DFT results

Calculations on aluminum impurity at the CSL Σ5 (310)[001] symmetric tilt boundary in fcc copper (0.81 nm² per solute atom) with PBEsol (remark: the same calculation in r2SCAN missed its lab check) yield a minimum segregation energy over all sites, relative to a substitutional site in bulk Cu (negative if bound) of -0.25 eV.